compound  symmetry  theory  formation energy [eV per atom]
ordered Sb2SSe0.5Te1.5  Imm2, #44  r2SCAN  0.06
LuSb2O4Cl  P4/mmm  SevenNet-l3i5 (machine-learned potential)  -2.06